Computed values

InAl2SbAs2 (P3m1) by TM => volume 26.5 Å³/atom
Cs2GeSeTe (P2_1/m) by GGA-PBEsol => volume 42.0 Å³/atom
Pb3SnSeTe3 (P4/mmm), +3% biaxial strain in the (001) plane by GGA-PBEsol => volume 33.5 Å³/atom
GeIn4STe6 (P-3m1) by r2SCAN+rVV10 => volume 29.4 Å³/atom
copper germanium sulfide (Imm2) by r²SCAN => volume 18.3 Å³/atom
Sc3N2S (Immm) by SOGGA11 => volume 13.5 Å³/atom
MnPd2Pb (Fm-3m) by GGA-PBEsol => volume 16.6 Å³/atom
Ba3SrPb2S8 (C2) by GGA-PBEsol => volume 28.9 Å³/atom
tetracyanoethylene (P2_1/c), at 2 GPa by HSE06+D3(BJ) => volume 13.4 Å³/atom
LaIrAs (I4_1md) by HSE => volume 21.9 Å³/atom
SrCaCd2 (Amm2) by GGA-PBEsol => volume 31.3 Å³/atom
Na2ZnSnS4 (I-42m) by vdW-DF-cx => volume 24.8 Å³/atom